DFT results

formula & space group & system & method & result & measured \\
\hline
RbNaLiP (rubidium sodium lithium phosphide) & R3m & - & PBEsol & E$_{form}$ -0.36 eV per atom & - \\
Ba$_3$Cu$_2$Cd$_2$As$_4$ (barium copper cadmium arsenide) & P$\bar{3}$m1 & - & PBEsol & Hill-averaged shear modulus G$_H$ 33.23 GPa; isotropic Young's modulus in the Voigt–Reuss–Hill (VRH) scheme 83.11 GPa; elastic stiffness constant C$_{11}$ 109.1 GPa; elastic stiffness constant C$_{12}$ 34.66 GPa; elastic stiffness constant C$_{13}$ 32.27 GPa; elastic stiffness constant C$_{33}$ 86.86 GPa & - \\
Mg$_2$V$_2$O$_7$ (magnesium vanadium oxide) & P$\bar{1}$ & under uniaxial strain of +1.6% in the [100] direction, other dimensions fixed & r2SCAN & E$_{strain}$ 1.599 meV atom⁻¹; uniaxial stress σ (positive in tension) 2.640 GPa & - \\
MgGa$_2$ intermetallic & P$\bar{6}$2m & - & PET-OMAD-S (machine-learned potential) & E$_{form}$ -0.06 eV per atom & MgGa2 (phase not stated): formation enthalpy -34.2 kJ/mol (referred to solid Mg and solid Ga) \\